Computed values

| Compound | Space group | Case | Functional | Remark | Result |
|---|---|---|---|---|---|
| Ta2NbAu | P4/mmm | - | DFT (PBEsol) | - | elastic Debye temperature 259.5 K |
| Ge3SiO8 | P2/m | - | PET-OMAD-S (machine-learned potential) | - | bulk modulus 237 GPa |
| ordered K₀.₅Rb₁.₅PtH₂ | P4̄m2 | ε = -2.4% along [100], all other strain components zero | WC | - | calculated band gap 1.79 eV |
| RhAgCu4 | F-43m | - | DFT (r2SCAN) | - | resistivity at 300 K 7.4 μΩ cm |
| YTiNb₂Ge₂ | P4mm | at the lattice parameters of YScNb₂Ge₂ | DFT (r2SCAN) | - | calculated band gap 0.00 eV |
| Ta₂Pd | P4/nmm | P = 2 GPa | DFT (PBEsol) | without LO-TO splitting | highest zone-center phonon frequency 194 cm⁻¹ |
| TiNbCoSi2 | I-4m2 | at 7.5 GPa | DFT (PBEsol) | - | net magnetic moment 0.32 μB per atom |
| YInGe₂O₇ | C2 | - | DFT (PBEsol) | - | mean electron effective mass 0.34 electron masses |